Simulation summary

ZrNbAl6 [#65] was studied in HSE06, where its density of states within about 0.2 eV of the Fermi level equals 0.213 states/eV per atom.

Within LAK, Pb4PBiO [#107] is found to have a density of states within about 0.2 eV of the Fermi level of 0.099 states/eV per atom.

TiPtRhZn [#119] was studied in LDA, where its density of states within about 0.2 eV of the Fermi level equals 0.351 states/eV per atom and its mean Fermi velocity equals 5.735 10⁵ m/s.

Within rev-vdW-DF2, Ge3C [#186] is found to have a density of states within about 0.2 eV of the Fermi level of 0.177 states/eV per atom.